Q: What does RPBE//rev-vdW-DF2 give for the reaction MoCp(CO)2(NO)* → Mo(cyclo[CCHCHCHCH])(CO)2(NO)* + H* on Mo(110) precovered with 11.4 H per nm² (slab area 1.75 × 10⁻¹⁴ cm² per cell) (remark: the barrier may be too high, as the path starts above the reactants' lowest state)?
A: The apparent activation energy relative to the gas-phase reactant is -0.64 eV and the ΔΔE_TS (covered − clean, each vs. gas phase) is 0.55 eV.